Crystal  Space group  System  Theory  Remark  Result
CsRbPdSe2  Imm2  (010) surface, 7.6 Å film  DFT-HSE06  -  surface energy 0.34 J m-2
monoclinic tungsten trioxide (WO$_{3}$)  P2$_{1}$/m, monoclinic  -  r2SCAN+rVV10  doubtful  orientationally averaged effective hole mass (harmonic average) 1.734 m_0